First-principles data

Ta<sub>2</sub>O<sub>5</sub>(100) [C2/c] with a ZrRh<sub>3</sub>(111) [Pm-3m] overlayer by r²SCAN+rVV10 (remark: this method failed a lab check: work of separation) → work of separation 1.92 J/m²
Fm-3m CaO(100) on P21/c La2SiO5(100) by r²SCAN+rVV10 → work of separation 0.81 J/m², minimum interfacial distance 2.40 Å, potential step due to the interface dipole -0.20 eV
MgB<sub>7</sub>(001) [Imma] with a CaI<sub>2</sub>(0001) [P-3m1] overlayer by r²SCAN+rVV10 → work of separation 0.20 J/m², minimum interfacial distance 3.05 Å, potential step due to the interface dipole -0.75 eV
Ag<sub>2</sub>ZnSiO<sub>4</sub>(010) [Pc] with an Al(100) [Fm-3m] overlayer by r²SCAN+rVV10 (remark: this method failed a lab check: work of separation) → work of separation 2.02 J/m²
Pnma PtSi(101) on Fm-3m PbS(111) by r²SCAN+rVV10 (remark: this method failed a lab check: work of separation) → work of separation 0.74 J/m²
Pt<sub>2</sub>B(0001) [P6<sub>3</sub>/mmc] with a Pr(0001) [P6<sub>3</sub>/mmc] overlayer by r²SCAN+rVV10 → work of separation 3.69 J/m², minimum interfacial distance 2.77 Å, work function of Pr minus that of Pt<sub>2</sub>B -2.13 eV
LaAlO<sub>3</sub>(110) [Pm-3m] with a CsAuCl<sub>3</sub>(112) [I4/mmm] overlayer by r²SCAN+rVV10 → work of separation 0.51 J/m², minimum interfacial distance 2.60 Å, potential step due to the interface dipole -0.60 eV
AgGaTe<sub>2</sub>(101) [I-42d] with a ZnSnF<sub>6</sub>(01-12) [R-3] overlayer by r²SCAN+rVV10 → work of separation 0.40 J/m², minimum interfacial distance 2.03 Å, potential step due to the interface dipole 1.12 eV
B-terminated YB<sub>2</sub>(0001) (aluminium diboride type)–La(111) interface by r²SCAN+rVV10 → work of separation 4.37 J/m², work of adhesion (limited to the metal's work of cohesion) 1.70 J/m², contact angle 0 deg, interface spacing 1.95 Å
LaTaO<sub>4</sub>(100) [P2<sub>1</sub>/c] with a P(010) [Cmce] overlayer by r²SCAN+rVV10 → work of separation 0.46 J/m², minimum interfacial distance 2.90 Å, potential step due to the interface dipole 0.05 eV
Ia-3 Sc2O3(110) on Ia-3 Lu2O3(110) by r²SCAN+rVV10 → work of separation 3.33 J/m², minimum interfacial distance 2.08 Å, potential step due to the interface dipole 0.74 eV
Ba<sub>4</sub>As<sub>2</sub>O(001) [I4/mmm] with a HfS<sub>2</sub>(0001) [P-3m1] overlayer by r²SCAN+rVV10 → work of separation 0.64 J/m², minimum interfacial distance 3.09 Å, potential step due to the interface dipole 1.89 eV
BaSrTi<sub>2</sub>O<sub>6</sub>(110) [I4mm] [perovskite (100)] with a MgAs<sub>4</sub>(101) [P4<sub>1</sub>2<sub>1</sub>2] overlayer by r²SCAN+rVV10 → work of separation 0.93 J/m², minimum interfacial distance 2.04 Å, potential step due to the interface dipole 0.57 eV
HoHg(111) [Pm-3m] with a Sc<sub>5</sub>Ge<sub>3</sub>(0001) [P6<sub>3</sub>/mcm] overlayer by r²SCAN+rVV10 → work of separation 2.10 J/m², minimum interfacial distance 2.78 Å, work function of Sc<sub>5</sub>Ge<sub>3</sub> minus that of HoHg -0.36 eV
CdSnAs<sub>2</sub>(100) [I-42d] with an InGaAs<sub>2</sub>(001) [P-4m2] [zincblende (100)] overlayer, coincidence cell 4 by r²SCAN+rVV10 → work of separation 1.71 J/m², minimum distance across the interface 2.61 Å, interface dipole barrier 0.24 eV
NbC(100) [Fm-3m] with a FeAl<sub>6</sub>(001) [Cmcm] overlayer by r²SCAN+rVV10 → work of separation 1.84 J/m², minimum interfacial distance 1.83 Å, work function of FeAl<sub>6</sub> minus that of NbC 0.69 eV
SiC<sub>2</sub>N<sub>4</sub>(110) [Pn-3m] with a GeSe(001) [Pnma] overlayer by r²SCAN+rVV10 → work of separation 0.25 J/m², minimum interfacial distance 1.94 Å, potential step due to the interface dipole 0.05 eV
Ag<sub>4</sub>SiO<sub>4</sub>(111) [P4<sub>2</sub>/n] with a Bi<sub>2</sub>O<sub>2</sub>Se(112) [I4/mmm] overlayer by r²SCAN+rVV10 → work of separation 1.03 J/m², minimum interfacial distance 2.19 Å, potential step due to the interface dipole -1.01 eV
Ir(111) on Ga2O3(100) (β-gallia structure) by r²SCAN+rVV10 (remark: this method failed a lab check: a work of adhesion's change between two substrates) → work of separation 0.93 J/m², work of adhesion (limited to the metal's work of cohesion) 0.93 J/m², contact angle 133 deg
HfSe<sub>3</sub>(101) [P2<sub>1</sub>/m] with a Si<sub>3</sub>N<sub>4</sub>(10-10) [P6<sub>3</sub>/m] overlayer by r²SCAN+rVV10 → work of separation 0.94 J/m², minimum interfacial distance 2.29 Å, potential step due to the interface dipole 0.75 eV
PtCoO<sub>2</sub>(11−20) (delafossite type)–Ag(111) interface by r²SCAN+rVV10 → work of separation 1.81 J/m², work of adhesion (limited to the metal's work of cohesion) 1.81 J/m², contact angle 62 deg, interface spacing 2.17 Å
CaNb<sub>2</sub>O<sub>4</sub>(100) [Pbcm] with a GeTe(100) [Fm-3m] overlayer by r²SCAN+rVV10 → work of separation 0.99 J/m², minimum interfacial distance 2.74 Å
P63/mmc Ti2AlN(0001) on I4/mmm SrO2(001) by r²SCAN+rVV10 (remark: this method failed a lab check: work of separation) → work of separation 7.88 J/m²
Tm(0001) [P6<sub>3</sub>/mmc] with a V(100) [Im-3m] overlayer by r²SCAN+rVV10 → work of separation 3.10 J/m², minimum interfacial distance 2.79 Å, work function of V minus that of Tm 0.36 eV